{"compound": "rhombohedral Ca2Fe2Ni15", "space_group": "R-3m, no. 166", "system": "(10-11) facet", "method": "r2SCAN", "E_vac − EF [eV]": 3.78}
{"compound": "orthorhombic Mg3Au2Zn", "space_group": "Cmmm, no. 65", "system": "(111) facet", "method": "r2SCAN", "E_vac − EF [eV]": 3.91}
{"compound": "SrCu3Si2", "space_group": "P6/mmm", "system": "(10-11) surface", "method": "r2SCAN", "E_vac − EF [eV]": 3.27}
{"compound": "orthorhombic Ta2VB4", "space_group": "Immm, no. 71", "system": "(110) facet", "method": "r2SCAN", "E_vac − EF [eV]": 4.39}
{"compound": "cubic HfZn", "space_group": "Pm-3m, no. 221", "system": "(211) facet", "method": "r2SCAN", "E_vac − EF [eV]": 3.89}
{"compound": "Pt3Ge2", "space_group": "Cmcm", "system": "(111) surface", "method": "PBEsol", "E_vac − EF [eV]": 5.04}
{"compound": "orthorhombic Ba3CuAu2", "space_group": "Pnma, no. 62", "system": "(201) facet", "method": "r²SCAN+rVV10", "E_vac − EF [eV]": 2.78}
{"compound": "hexagonal Nb2PdAl3", "space_group": "P6_3/mmc, no. 194", "system": "(11-20) facet", "method": "r2SCAN", "E_vac − EF [eV]": 4.42}
{"compound": "orthorhombic Pd4AlSi", "space_group": "Pnma, no. 62", "system": "(112) facet", "method": "r2SCAN", "E_vac − EF [eV]": 4.54}
{"compound": "tetragonal RePt8", "space_group": "I4/mmm, no. 139", "system": "(411) facet", "method": "r2SCAN", "E_vac − EF [eV]": 5.44}
{"compound": "L10-ordered FeAu", "system": "(101) facet", "method": "r2SCAN", "E_vac − EF [eV]": 4.86}
{"compound": "orthorhombic YNiGa", "space_group": "Pnma, no. 62", "system": "(101) facet, ISPIN = 1", "method": "r2SCAN", "E_vac − EF [eV]": 2.98}
{"compound": "monoclinic La3O3Se", "space_group": "C2/m, no. 12", "system": "(001) facet", "method": "r2SCAN", "E_vac − EF [eV]": 2.65}
{"compound": "Sc2HfN2", "space_group": "R-3m", "system": "(0001) surface", "method": "r2SCAN", "E_vac − EF [eV]": 3.83}
{"compound": "MgRuO4", "space_group": "P2/c", "system": "(010) surface", "method": "r2SCAN", "E_vac − EF [eV]": 6.41}
{"compound": "orthorhombic NbV3C2", "space_group": "Imma, no. 74", "system": "(031) facet", "method": "r²SCAN+rVV10", "E_vac − EF [eV]": 4.25}
{"compound": "CaY5Ag6", "space_group": "Cmmm", "system": "(021) surface", "method": "r2SCAN", "E_vac − EF [eV]": 2.95}
{"compound": "monoclinic WNi", "space_group": "P2_1/m, no. 11", "system": "(011) facet, ISPIN = 1", "method": "r2SCAN", "E_vac − EF [eV]": 5.03}
{"compound": "monoclinic CsGaP", "space_group": "C2/m, no. 12", "system": "(20-1) facet", "method": "r²SCAN+rVV10", "E_vac − EF [eV]": 1.74}
{"compound": "niccolite (NiAs)", "system": "(11-24) facet, ISPIN = 1", "method": "PBEsol", "E_vac − EF [eV]": 4.93}
{"compound": "rhombohedral W7Mo", "space_group": "R-3m, no. 166", "system": "(01-11) facet", "method": "PBEsol", "E_vac − EF [eV]": 4.35}
{"compound": "orthorhombic VCr2B4", "space_group": "Immm, no. 71", "system": "(110) facet", "method": "r2SCAN", "E_vac − EF [eV]": 4.87}
{"compound": "orthorhombic Fe4Pd", "space_group": "Fmmm, no. 69", "system": "(115) facet", "method": "r2SCAN", "E_vac − EF [eV]": 4.66}
{"compound": "cubic CoIrBe2", "space_group": "Fm-3m, no. 225", "system": "(111) facet", "method": "r2SCAN", "E_vac − EF [eV]": 4.53}
{"compound": "hexagonal Pd7B3", "space_group": "P6_3mc, no. 186", "system": "(10-10) facet", "method": "RPBE", "E_vac − EF [eV]": 4.45}
{"compound": "monoclinic HfPdGe", "space_group": "P2_1/m, no. 11", "system": "(001) facet", "method": "r2SCAN", "E_vac − EF [eV]": 4.37}
{"compound": "orthorhombic CuCrTeO6", "space_group": "Pnn2, no. 34", "system": "(110) facet", "method": "r²SCAN+U", "E_vac − EF [eV]": 6.77}
{"compound": "monoclinic Ti3Pd7", "space_group": "C2/m, no. 12", "system": "(40-1) facet", "method": "r2SCAN", "E_vac − EF [eV]": 3.99}
{"compound": "orthorhombic Ru2Si", "space_group": "Pnma, no. 62", "system": "(001) facet", "method": "r2SCAN", "E_vac − EF [eV]": 4.62}
{"compound": "monoclinic NbPd2Te3", "space_group": "P2_1/m, no. 11", "system": "(10-1) facet", "method": "r2SCAN", "E_vac − EF [eV]": 4.89}
{"compound": "monoclinic U2Pt3Al", "space_group": "C2/m, no. 12", "system": "(310) facet", "method": "r2SCAN", "E_vac − EF [eV]": 3.54}
{"compound": "tetragonal Ta3Te2", "space_group": "I4/mmm, no. 139", "system": "(001) facet", "method": "r2SCAN", "E_vac − EF [eV]": 3.71}